Computed values

r2SCAN+rVV10 run on zinc blende AlN with Ga on 16.7% of the cation sites and Y on 16.7% of the cation sites, stress-free, one quasi-random Al32Ga8Y8N48 cell (remark: not checked against measurements) finished: cell parameter a = 4.527 Å